Within r2SCAN, LiCaAlN2 in P21/c, No. 14 is found to have a Li rms displacement from equilibrium along a, ⟨u_a²⟩^(1/2), at 298 K of 0.090 Å, a √⟨u_b²⟩ of Li at 298 K of 0.111 Å, a √⟨u_c²⟩ of Li at 298 K of 0.091 Å, a Ca rms displacement from equilibrium along a, ⟨u_a²⟩^(1/2), at 298 K of 0.077 Å, a √⟨u_b²⟩ of Ca at 298 K of 0.073 Å and a √⟨u_c²⟩ of Ca at 298 K of 0.069 Å.